At the r2SCAN+rVV10 level, C24H26Cl14N4Si (C2/m, no. 12) shows a CBM effective mass of 17.00 m0.
According to r²SCAN, Au4Ge3PdSr2 (P-4m2, no. 115) has a Ge 4p orbital occupancy per atom of 3.3 and a centre of gravity of the occupied Ge 4p states with respect to the Fermi energy of -3.20 eV.
At the r2SCAN+rVV10 level, I7KNa2Sn2 (Imm2, no. 44) shows an electric field gradient (EFG) V_zz at potassium nuclei of 0.41 ×10²¹ V/m², a K-site field-gradient asymmetry parameter of 0.07, an absolute value of the nuclear quadrupole coupling constant of potassium of 0.596 MHz, a highest zero-field quadrupole resonance frequency of the K nuclei of 0.298 MHz, an electric field gradient (EFG) V_zz at sodium nuclei of -0.079 ×10²¹ V/m² and a Na-site field-gradient asymmetry parameter of 0.12.
According to r²SCAN, β-gold monoselenide (C2/m, no. 12) has an ε_2^inter(0.5 eV) of 6.5, an ε_2^inter(0.75 eV) of 5.9, an ε_2^inter(1 eV) of 4.8, an ε_2^inter(1.25 eV) of 4.0, an ε_2^inter(1.5 eV) of 4.0 and an ε_2^inter(2 eV) of 7.0.
According to r2SCAN shifted to the HSE06 gap, SrGeO3 (Pm-3m) has a direct absorption coefficient at 589 nm of 0.00 per μm and a theoretical maximum power conversion efficiency of a 0.5 μm thick solar cell from direct absorption of 5.4 %.
At the r²SCAN level, Cr3IrRh4 (I4/mmm, no. 139) shows a closest Cr–Rh contact distance of 2.65 Å and a closest Rh–Ir contact distance of 2.68 Å.
At the r²SCAN level, half-Heusler CuMgSn shows a Cu 3d orbital occupancy per atom of 9.8, a centre of gravity of the occupied Cu 3d states with respect to the Fermi energy of -3.45 eV, a Sn 5s orbital occupancy per atom of 1.7, a centre of gravity of the occupied Sn 5s states with respect to the Fermi energy of -7.39 eV, a Sn 5p orbital occupancy per atom of 3.6 and a centre of gravity of the occupied Sn 5p states with respect to the Fermi energy of -2.62 eV.
According to r²SCAN, Ga3Pt5 (Pbam, no. 55) has a Re(ε) at 633 nm of -5.3 and an imaginary dielectric function ε_2(633 nm) of 26.
According to HSE06, F9Li2Rb3Sc (P-3m1, no. 164) has a theoretical energy band gap of 0.0 eV.
According to r2SCAN+rVV10, AuBiSnTe3 (P21/m, no. 11) has a Bi 6s orbital occupancy per atom of 2.0, a bismuth 6s band centre (filled states only, valence band top at zero) of -10.83 eV, a Bi 6p orbital occupancy per atom of 2.6, an Au 5d orbital occupancy per atom of 9.7, a gold 5d band centre (filled states only, valence band top at zero) of -4.26 eV and a Sn 5s orbital occupancy per atom of 1.9.
According to r2SCAN+rVV10, LaTe3Y2 (Immm, no. 71) has a ħω_p of 4.53 eV, a square root of the mean-square Fermi velocity of 6.28 ×10⁵ m/s, an electrical resistivity times electron MFP of 16.0 ×10⁻¹⁶ Ω m², a plasma frequency along the direction where it is lowest of 3.72 eV, a largest intraband plasma frequency of 5.17 eV and a ρλ product along the best axis of 12.5 ×10⁻¹⁶ Ω m².
According to r2SCAN+rVV10, S6Sb3Te (P21/m, no. 11) has an average QTAIM charge of Sb of 1.27 e, an average QTAIM charge of Te of 0.94 e and an average QTAIM charge of S of -0.79 e.